AuCuCo2As2 (#115) by DFT-PBEsol -> computed band gap 0.00 eV
B2 ZrRu (#221), at 12 GPa by DFT-PBE -> density of states within about 0.2 eV of the Fermi level 0.301 states/eV per atom, mean Fermi velocity 6.564 10⁵ m/s, Drude plasma energy (mean over directions) 5.167 eV, resistivity times mean free path, ρλ (mean over directions) 14.76 10⁻¹⁶ Ω m²